Computed values

According to DFT-PBEsol, Hf incorporated on the Ta sublattice in orthorhombic TaNbO5 in #26 (substitution level 1/4) has a computed maximum gap around the Fermi energy of 2.658 eV and a computed highest occupied to lowest unoccupied eigenvalue gap of 0.000 eV.

According to PET-OMat-S (machine-learned potential), a (11-20)-oriented rhombohedral InAlPAs surface in #160 (12.2 Å thin film) has a surface energy σ of 0.50 J/m².